DFT results

Task: estimate the RPBE-D3//r²SCAN+rVV10 result for (3-aminopropyl)triethoxysilane adsorbed on amorphous Si2N2O with 1.7 NH2, 3.4 OH and 3.4 NH per nm² (coverage 0.85 per nm², intact) (remark: not checked against measurements; one small patch, and a learned potential made the glass; the surface is metastable, as it has a lower form).
Answer: adsorption energy (negative if bound) -1.42 eV

Task: estimate the HSE06-D3//r²SCAN+rVV10 result for HfCp2Cl2 adsorbed on amorphous HfO2 with 6.7 OH per nm² (coverage 0.84 per nm², intact) (remark: not checked against measurements; one small patch, and a learned potential made the glass).
Answer: adsorption energy (negative if bound) -1.70 eV